First-principles data

Si3Ge (space group P-4m2) in which C replaces 2.08% of the Ge atoms (2.5×10²⁰ cm⁻³), ordered alloy, neutral dopants in a periodic supercell, undoped r2SCAN lattice parameters, without SOC
functional: LAK on r2SCAN geometries
remark: not checked against measurements
band velocity relative to the undoped band's (corrected for the array's band folding, conduction band, at the level that one electron per dopant would reach): 0.98
spectral weight kept by the unfolded band (conduction band, at the level that one electron per dopant would reach): 97 %
share of the band on C (conduction band, at the level that one electron per dopant would reach): 0.9 %
share of the band on the replaced atom before doping (conduction band, at the level that one electron per dopant would reach): 0.9 %

Sb-doped Si (Fd-3m, 3.9×10²⁰ cm⁻³, 0.781 at.% substitutional Sb), periodic neutral impurities, r2SCAN lattice of the undoped host, spin-orbit coupling neglected
functional: DFT-r2SCAN
remark: not checked against measurements
band velocity relative to the undoped band's (corrected for the array's band folding, at the Fermi surface): 1
spectral weight kept by the unfolded band (at the Fermi surface): 97 %
share of the band on Sb (at the Fermi surface): 3.2 %
share of the band on the replaced atom before doping (at the Fermi surface): 0.8 %

InGaZnO4:Si (R3m, 25% substitution on the Zn site, [Si] = 3.1×10²¹ cm⁻³), crystalline, separate Ga and Zn layers, periodic dopants (q = 0), undoped r2SCAN cell, w/o SOC
functional: DFT-r2SCAN
remark: not checked against measurements
band velocity relative to the undoped band's (corrected for the array's band folding, at the Fermi surface): 0.90
spectral weight kept by the unfolded band (at the Fermi surface): 79 %
share of the band on Si (at the Fermi surface): 1.4 %
share of the band on the replaced atom before doping (at the Fermi surface): 1.9 %

WS2 (2H polytype, P63/mmc) containing 3.7×10²⁰ Ta atoms per cm³ on 2% of its W lattice sites, ordered uncharged dopants in a bulk layered crystal, r2SCAN+rVV10-optimized lattice of the undoped material, spin-orbit effects ignored
functional: TASK on r2SCAN+rVV10 geometries
remark: not checked against measurements
band velocity relative to the undoped band's (corrected for the array's band folding, at the Fermi surface): 0.99
spectral weight kept by the unfolded band (at the Fermi surface): 86 %
share of the band on Ta (at the Fermi surface): 4.0 %
share of the band on the replaced atom before doping (at the Fermi surface): 1.3 %

3C-SiC (space group F-43m) doped with 1.8×10²¹ cm⁻³ Sb occupying 3.7% of the Si sites, periodic neutral impurities, r2SCAN lattice of the undoped host, spin-orbit coupling neglected
functional: TASK on r2SCAN geometries
remark: not checked against measurements
band velocity relative to the undoped band's (corrected for the array's band folding, at the Fermi surface): 1
spectral weight kept by the unfolded band (at the Fermi surface): 99 %
share of the band on Sb (at the Fermi surface): 9.1 %
share of the band on the replaced atom before doping (at the Fermi surface): 2.6 %

Si3Ge (space group P-4m2) in which C replaces 2.08% of the Si atoms (7.5×10²⁰ cm⁻³), ordered alloy, periodic array of neutral dopants, site beside 4 Si, at the undoped r2SCAN lattice, site symmetry -42m, no spin-orbit coupling
functional: TASK on r2SCAN geometries
remark: not checked against measurements; another form is close in energy, and other methods may prefer it
band velocity relative to the undoped band's (corrected for the array's band folding, conduction band, at the level that one electron per dopant would reach): 0.95
spectral weight kept by the unfolded band (conduction band, at the level that one electron per dopant would reach): 93 %
share of the band on C (conduction band, at the level that one electron per dopant would reach): 1.8 %
share of the band on the replaced atom before doping (conduction band, at the level that one electron per dopant would reach): 1.6 %

InGaZnO4:Nb (R3m, 25% substitution on the Zn site, [Nb] = 3.1×10²¹ cm⁻³), crystalline, separate Ga and Zn layers, periodic dopants (q = 0), undoped r2SCAN cell, w/o SOC
functional: DFT-r2SCAN
remark: not checked against measurements
band velocity relative to the undoped band's (corrected for the array's band folding, at the Fermi surface): 0.99
spectral weight kept by the unfolded band (at the Fermi surface): 94 %
share of the band on Nb (at the Fermi surface): 2.4 %
share of the band on the replaced atom before doping (at the Fermi surface): 1.9 %

GaAs (F-43m) with Bi on 3.12% of the As sites (6.9×10²⁰ cm⁻³), periodic array of neutral dopants, at the undoped r2SCAN lattice, no spin-orbit coupling
functional: DFT-r2SCAN
remark: not checked against measurements
band velocity relative to the undoped band's (corrected for the array's band folding, conduction band, at the level that one electron per dopant would reach): 1.01
spectral weight kept by the unfolded band (conduction band, at the level that one electron per dopant would reach): 97 %
share of the band on Bi (conduction band, at the level that one electron per dopant would reach): 0.8 %
share of the band on the replaced atom before doping (conduction band, at the level that one electron per dopant would reach): 1.2 %

InGaZnO4:Al (R3m, 25% substitution on the Zn site, [Al] = 3.1×10²¹ cm⁻³), crystalline, separate Ga and Zn layers, periodic dopants (q = 0), undoped r2SCAN cell, w/o SOC
functional: DFT-r2SCAN
remark: not checked against measurements
band velocity relative to the undoped band's (corrected for the array's band folding, at the Fermi surface): 0.99
spectral weight kept by the unfolded band (at the Fermi surface): 97 %
share of the band on Al (at the Fermi surface): 0.9 %
share of the band on the replaced atom before doping (at the Fermi surface): 1.9 %

4H polytype of SiC (P6₃mc) in which arsenic occupies 1.56% of the carbon sites (7.6×10²⁰ dopants per cm³), periodically repeated neutral dopants, h site coordinated by 4 Si, r2SCAN lattice constants of the pristine host, site symmetry 3m, no SOC
functional: LAK on r2SCAN geometries
remark: not checked against measurements; another form is close in energy, and other methods may prefer it
band velocity relative to the undoped band's (corrected for the array's band folding, at the Fermi surface): 1
spectral weight kept by the unfolded band (at the Fermi surface): 97 %
share of the band on As (at the Fermi surface): 1.9 %
share of the band on the replaced atom before doping (at the Fermi surface): 0.3 %

As-site-doped GaAs (F-43m) with 8.1×10²⁰ Se atoms per cm³ (3.7% of that sublattice), periodic neutral impurities, r2SCAN lattice of the undoped host, spin-orbit coupling neglected
functional: LAK on r2SCAN geometries
remark: not checked against measurements
band velocity relative to the undoped band's (corrected for the array's band folding, at the Fermi surface): 0.96
spectral weight kept by the unfolded band (at the Fermi surface): 94 %
share of the band on Se (at the Fermi surface): 4.5 %
share of the band on the replaced atom before doping (at the Fermi surface): 1.4 %

heavily aluminum-doped SiGe (F-43m, 1.5×10²¹ dopant atoms/cm³ on 6.25% of the germanium sites), ordered alloy, neutral dopants in a periodic supercell, undoped r2SCAN lattice parameters, without SOC
functional: TASK on r2SCAN geometries
remark: not checked against measurements
band velocity relative to the undoped band's (corrected for the array's band folding, at the Fermi surface): 0.98
spectral weight kept by the unfolded band (at the Fermi surface): 84 %
share of the band on Al (at the Fermi surface): 4.8 %
share of the band on the replaced atom before doping (at the Fermi surface): 3.8 %

InAs (F-43m) with Ge on 3.12% of the As sites (5.6×10²⁰ cm⁻³), periodic array of neutral dopants, at the undoped r2SCAN+rVV10 lattice, no spin-orbit coupling
functional: HSE06 on r2SCAN geometries
remark: not checked against measurements
band velocity relative to the undoped band's (corrected for the array's band folding, at the Fermi surface): 1.02
spectral weight kept by the unfolded band (at the Fermi surface): 85 %
share of the band on Ge (at the Fermi surface): 8.2 %
share of the band on the replaced atom before doping (at the Fermi surface): 2.3 %

InGaZnO4:La (R3m, 25% substitution on the In site, [La] = 3.1×10²¹ cm⁻³), crystalline, separate Ga and Zn layers, periodic dopants (q = 0), undoped r2SCAN cell, w/o SOC
functional: LAK on r2SCAN geometries
remark: not checked against measurements
band velocity relative to the undoped band's (corrected for the array's band folding, conduction band, at the level that one electron per dopant would reach): 1.03
spectral weight kept by the unfolded band (conduction band, at the level that one electron per dopant would reach): 89 %
share of the band on La (conduction band, at the level that one electron per dopant would reach): 0.9 %
share of the band on the replaced atom before doping (conduction band, at the level that one electron per dopant would reach): 5.9 %

heavily tin-doped SiGe (F-43m, 1.5×10²¹ dopant atoms/cm³ on 6.25% of the germanium sites), ordered alloy, neutral dopants in a periodic supercell, undoped r2SCAN lattice parameters, without SOC
functional: TASK on r2SCAN geometries
remark: not checked against measurements
band velocity relative to the undoped band's (corrected for the array's band folding, conduction band, at the level that one electron per dopant would reach): 1
spectral weight kept by the unfolded band (conduction band, at the level that one electron per dopant would reach): 98 %
share of the band on Sn (conduction band, at the level that one electron per dopant would reach): 3.5 %
share of the band on the replaced atom before doping (conduction band, at the level that one electron per dopant would reach): 3.2 %

tantalum-doped In2O3 (Ia-3) containing 9.5×10²⁰ cm⁻³ of substitutional Ta_In (3.12% of that sublattice), ordered array of neutral impurities, 6 nearest-neighbor O, pure host's r2SCAN lattice, local symmetry 2, spin-orbit coupling neglected
functional: DFT-r2SCAN
remark: not checked against measurements; another form is close in energy, and other methods may prefer it
band velocity relative to the undoped band's (corrected for the array's band folding, at the Fermi surface): 0.92
spectral weight kept by the unfolded band (at the Fermi surface): 91 %
share of the band on Ta (at the Fermi surface): 3.8 %
share of the band on the replaced atom before doping (at the Fermi surface): 1.7 %